DFT results

Calculations on (CH3)2NNH2* → CH3N(CH2)NH2* + H* on Rh(111) precovered with 6.0 Cl/nm² (surface cell area 1.01 nm²) with harmonic transition-state theory on optB88-vdW//rev-vdW-DF2 (remark: the same calculation in rev-vdW-DF2 missed its lab check on clean surfaces' barriers; may be too fast, as any rise to the separated fragments isn't counted) yield a log10 of the forward rate constant in s⁻¹ (200 °C) of 5.8, a log10 of the forward rate constant in s⁻¹ (300 °C) of 7.0 and a log10 of the forward rate constant in s⁻¹ (400 °C) of 7.9.